DFT results

CuMnPu2O8 (Cmmm) was studied in r²SCAN+U, where its spin splitting between the valence band edges equals 0.46 eV and its absolute difference between majority- and minority-spin CBM energies equals 1.76 eV.

Within r²SCAN+rVV10, orthorhombic HgCd2SeS2 (No. 36) is found to have a B/G of 4.10, a longitudinal sound velocity of 3.62 km s⁻¹, a transverse speed of sound of 1.56 km s⁻¹, a mean acoustic wave velocity of 1.76 km s⁻¹, a characteristic Debye temperature Θ of 176 K and a glass limit of κ_lat of 0.42 W/m·K.

monoclinic Ga2AtBr (No. 12) was studied in r²SCAN+rVV10, where its minimum Ga–Ga interatomic distance equals 2.43 angstrom, its first-neighbor distance r(Ga–Br) equals 2.56 angstrom and its first-neighbor distance r(Ga–At) equals 2.85 angstrom.

orthorhombic Ti2WGe6 (No. 21) was studied in r2SCAN meta-GGA, where its ωp equals 3.53 eV, its RMS Fermi velocity equals 5.31 ×10⁵ m/s, its resistivity–mean free path product (ρλ) equals 22.7 ×10⁻¹⁶ Ω m², its minimum unscreened plasma frequency equals 3.29 eV, its largest principal plasma frequency equals 3.81 eV and its ρλ product along the best axis equals 22.2 ×10⁻¹⁶ Ω m².

HfMoC2 (R3m) was studied in r2SCAN meta-GGA, where its electronic density of states N(EF) with SO coupling equals 0.04 per eV per atom.

YCrF6 (C2/m) was studied in r²SCAN+U+rVV10, where its E_form equals -3.67 eV/atom.

rhombohedral YRu2RhGa4 (No. 166) was studied in r2SCAN meta-GGA, where its CIE 1976 lightness equals 78, its color coordinate a* equals -1, its CIELAB b* (+ yellow, − blue) equals 5 and its chroma C* equals 5.

Sc2ZrSnB (P4/mmm) was studied in r2SCAN meta-GGA, where its ωp equals 3.03 eV, its RMS Fermi velocity equals 4.11 ×10⁵ m/s, its resistivity–mean free path product (ρλ) equals 22.2 ×10⁻¹⁶ Ω m², its minimum unscreened plasma frequency equals 2.89 eV, its largest principal plasma frequency equals 3.30 eV and its ρλ product along the best axis equals 18.5 ×10⁻¹⁶ Ω m².

Within r2SCAN meta-GGA, monoclinic Li2SnO3 (No. 15) is found to have a mean Bader basin volume V_Bader of Li of 3.1 Å³, a mean Bader basin volume V_Bader of Sn of 9.7 Å³ and a mean Bader basin volume V_Bader of O of 14.6 Å³.

Within HSE06 hybrid DFT, Ag2Ni2PtO6 (C2/m) is found to have a computed bandgap energy of 0.00 eV.

monoclinic Ag(IO3)2 (No. 4) was studied in r2SCAN meta-GGA, where its principal EFG component Vzz at the Ag site equals -10.2 ×10²¹ V/m² and its η of the EFG at Ag equals 0.21.

Within r2SCAN meta-GGA, rhombohedral La6ZrO12 (No. 148) is found to have an average net Bader charge per La atom of 2.14 e, an average net Bader charge per Zr atom of 2.65 e and an average net Bader charge per O atom of -1.29 e.